Computed values

| compound | method | remark | result |
|---|---|---|---|
| the gas-phase ligand exchange Ni(CH2CHCH2)Cp + AlI3 → NiCpI + Al(CH2CHCH2)I2 | PW6B95-D3(BJ)//ωB97X-D3(BJ) | not checked against measurements; spin-contaminated | relative enthalpy ΔH of the singlet TS in step 1 of 2 at 298 K (separated reactants as zero) -35.7 kJ/mol |
| the gas-phase ligand exchange WF6 + AlH3 → WHF5 + AlH2F | ωB97M-V//ωB97X-D3(BJ) | not checked against measurements | relative enthalpy ΔH of the singlet TS in step 2 of 2 at 298 K (separated reactants as zero) -55.2 kJ/mol |